tetragonal TiGeO4 (I-4m2) (biaxially strained by +1% in the (001) plane) was studied in DFT-LDA, where its average volume per atom equals 11.0 A^3/atom.

Within HSE06 hybrid DFT, rhombohedral MgRh5 (R32) (biaxially strained by -2.4% in the (0001) plane) is found to have a D(E) averaged from about 0.2 eV below to about 0.2 eV above EF of 0.923 states/eV per atom, an energy difference ΔE with respect to the unstrained lattice of 22.86 meV atom⁻¹ and an average in-plane normal stress (+ tensile, − compressive) of -11.46 GPa.

Within PET-OMat-S (machine-learned potential), tetragonal RbCsSe (P4/nmm) is found to have an average volume per atom of 45.5 A^3/atom.

Within r2SCAN meta-GGA, rhombohedral ordered Mg0.75Cd0.25S (R-3m) (lattice parameters set to Mg3ZnS4 values) (remark: without LO-TO splitting) is found to have a maximum zone-center phonon frequency (no LO-TO splitting) of 407 cm-1.

Within HSE06 hybrid DFT, monoclinic SrNa2SiSSe3 (Cm) is found to have an average volume per atom of 24.8 A^3/atom.

Within r2SCAN meta-GGA, monoclinic AuAgSe4 (P2/c) is found to have a compression modulus of 38 GPa.

Within DFT (PBEsol), cubic ScRhNiCd (F-43m) is found to have a formation energy per atom of -0.44 eV/atom.

Within BLYP, Nb2RuN (P-6m2) is found to have a formation energy per atom of -0.52 eV/atom.

trigonal ordered Cs0.5Na0.5AgTe (P-3m1) was studied in r2SCAN meta-GGA, where its formation energy per atom equals -0.72 eV/atom.

tetragonal YPt3P (P4mm) (biaxially strained by -3% in the (001) plane) was studied in optB86b-vdW, where its softest optical mode frequency at q = 0 (negative if unstable) equals 80.26 cm-1.

Within r2SCAN meta-GGA, LiAg3I4 (I-42m) (+1% biaxial strain in the (001) plane) is found to have a low-frequency dielectric constant of 6.1.

trigonal ordered ZrS1.5Se0.5 (P3m1) was studied in GFN1-xTB (tight binding) (remark: doubtful: it relaxed to a cell whose proportions differ from the given one's by over 8%), where its elastic constant C33 equals 70.68 GPa, its elastic constant C44 equals 8.12 GPa and its polycrystalline Poisson's ratio ν (Hill average) equals 0.342.

Within N12, tetragonal ordered Ga0.5Al0.5N (P4/mmm) (uniaxial [100] strain of -1.5%) is found to have an energy difference ΔE with respect to the unstrained lattice of 3.144 meV atom⁻¹ and a longitudinal stress in uniaxial tension (+) or compression (−) of -7.752 GPa.

Within HSE06 hybrid DFT, AgSbS (C2/m) (at 1.5 GPa) (remark: doubtful: this method may have relaxed the cell to another structure than the given one) is found to have a theoretical energy band gap of 0.59 eV.

orthorhombic Y2Ir2Cu (Immm) (uniaxial strain ∥ [010]: -4.5%, transverse dimensions constant) was studied in HLE17, where its D(E) averaged from about 0.2 eV below to about 0.2 eV above EF equals 0.556 states/eV per atom.

monoclinic SnWS4 (Cm) was studied in HSE06 hybrid DFT, where its theoretical energy band gap equals 0.00 eV.

Within HSEsol, AlB2PAs2 (Imm2) (+2.4% uniaxial strain along [010]) is found to have a theoretical minimum vertical band gap of 1.827 eV.

Pt7In (Fm-3m) was studied in LDA (VWN) (remark: doubtful), where its D(E) averaged from about 0.2 eV below to about 0.2 eV above EF equals 1.133 states/eV per atom.

monoclinic ordered BeZn1.5Cd0.5SeTe2 (C2) (uniaxial [100] strain of -1%) was studied in HSE06 hybrid DFT, where its average volume per atom equals 25.5 A^3/atom.

orthorhombic TaRh5 (Cmmm) was studied in MACE-MPA-0 (machine-learned potential) (remark: without LO-TO splitting), where its maximum zone-center phonon frequency (no LO-TO splitting) equals 204 cm-1.

In experiments on unstrained AlP (zincblende, F-43m), the band gap is 2.43 eV (300 K, indirect). Within RS-DDH, tetragonal aluminum phosphide (AlP) (P42/mnm) (biaxially strained by +1.5% in the (100) plane) is found to have a theoretical energy band gap of 2.35 eV.

Within DFT (PBEsol), monoclinic Ir2SbAsSe2 (P21) (uniaxial [001] strain of -0.75%) is found to have an energy difference ΔE with respect to the unstrained lattice of 0.946 meV atom⁻¹ and a longitudinal stress in uniaxial tension (+) or compression (−) of -2.178 GPa.

Within r2SCAN meta-GGA, CsK3Au2Sb2 (Pm) (remark: doubtful) is found to have a mean clamped-ion dielectric constant of 6.687 and a n∞ (orientational average) of 2.586.

orthorhombic Cs2Li2ZrSe4 (C222) was studied in AM05 (remark: doubtful: it includes the strain energy of another functional's geometry), where its formation energy per atom equals -1.31 eV/atom.